Simulation summary

Al3Mo2V2 (R-3m, no. 166), point defect Ta_Mo, substituted fraction x = 1/8 by r²SCAN+D3(BJ)+SOC => density of states within about 0.4 eV of the Fermi level 0.592 states/eV per atom
Cu5Pt7 (P4mm, no. 99) by OFR2 => density of states within about 0.4 eV of the Fermi level 1.008 states/eV per atom
CoNi2Zn (I4/mmm) by DFT-PBEsol => density of states within about 0.4 eV of the Fermi level 1.112 states/eV per atom, spin polarisation near the Fermi level -57.42 %, largest spin moment on one atom 1.526 μB
MoNb2 (I4/mmm, no. 139) by SevenNet-0 (machine-learned potential) => volume 17.5 Å³ per atom
eulytite (bismuth orthosilicate), vanadium-on-Si substitution, substituted fraction x = 1/6 by r²SCAN+D3(BJ)-ATM => substitution energy 1.79 eV
In5Ga2P3As4 (Cm), neutral As vacancy (site 2 of 4), 42-atom cell, from the pure elements by AM05 (remark: doubtful: it includes the strain energy of another functional's geometry) => formation energy 2.11 eV
(100)-oriented Ag3PTe4 surface (Pmn21, no. 31), 8.7 Å thick film by HISS => calculated smallest direct gap 2.146 eV
Mg6O8Ti (Fm-3m, no. 225), point defect Sb_Mg, substituted fraction x = 1/24 by r²SCAN+rVV10 => largest spin moment on one atom 0.292 μB
CoIr3Ru (C2/m, no. 12) by SevenNet-0 (machine-learned potential) => formation energy 0.02 eV per atom
MgHf3Pt2 (Pmc21), (010) surface, 8.0 Å film by DFT-r2SCAN => surface energy 1.68 J/m²
(100)-oriented CeCuOS surface (P4/nmm, no. 129), 3.8 Å thick film by vdW-DF2 (remark: doubtful: it includes the strain energy of another functional's geometry) => surface energy 0.69 J/m²
Mn4GeS8 (F-43m) by SevenNet-0 (machine-learned potential) => volume 18.4 Å³ per atom
Zr3Ta3Si2Ge (P-62m) by mBEEF => density of states within about 0.4 eV of the Fermi level 0.770 states/eV per atom
wolframite-type iron vanadate by DFT-r2SCAN (remark: not the ground state; doubtful: it includes the strain energy of another functional's geometry) => formation energy -2.15 eV per atom; vs experimental value: FeVO4 (P-1): formation enthalpy = -277.72 kcal/mol, or -2.0072 eV/atom (298 K)
GaP (R-3m), (0001) surface, 12.7 Å film by PBEsol+D3 => calculated band gap 0.00 eV; vs experimental value: bulk GaP (zincblende, F-43m): band gap = 2.27 eV (300 K, indirect)
Ta2Te3 (P21/m, no. 11), isolated sheet, 2 monolayers by r²SCAN+D3(BJ) => work function 4.41 eV
LiAl5O8 (P4332), neutral Al-on-Li antisite, 56-atom cell, from the pure elements by DFT-PBEsol => formation energy 5.69 eV
C4HfMoZr2 (R3m, no. 160), point defect W_Mo, substituted fraction x = 1/4 by DFT-HSE06 (remark: doubtful: the cells may differ in a second way, such as a distortion that only some of them made, so their differences needn't come from the stated change) => substitution energy -0.30 eV
Be3ZnO4 (I-42m), (100) surface, 10.0 Å film by MS0 => calculated band gap 0.91 eV
Pb4Sn2Se5Te (P3m1), neutral Se vacancy (site 5 of 5), 36-atom cell, from the pure elements by DFT-r2SCAN (remark: doubtful) => formation energy 2.45 eV
(100)-oriented AgDyTe2 surface (P-421m, no. 113), 3.5 Å thick film by DFT-r2SCAN => ionization energy 5.27 eV
Cd3S4Zn (P3m1, no. 156), point defect As_S (site 5 of 8), substituted fraction x = 1/24 by DFT-PBEsol (remark: doubtful: the moment doesn't fit the electron count, so bands are partly filled on this k-mesh) => net spin moment of the cell 0.750 μB, largest spin moment on one atom 0.189 μB
Cd3Hg2SeS4 (Imm2) by DFT-HSE06 => formation energy -0.53 eV per atom
AsNO (Cc, no. 9) by DFT-PBEsol => bulk modulus 39 GPa